| Compound | Symmetry | System | Theory | Lattice constant a [Å] | Cell parameter along the c axis [Å] | D_calc [g/cm^3] | Mean nearest-neighbour (NN) spacing [Å] | Minimum first-shell coordination distance d_min of Zr [Å] | Distance from zirconium to the furthest atom in its first coordination sphere [Å] |
|---|---|---|---|---|---|---|---|---|---|
| tetragonal Zr5S4 | I4/m | +0.75% biaxial strain in the (001) plane | r²SCAN | 10.28 | 3.536 | 5.196 | 2.652 | 2.643 | 3.030 |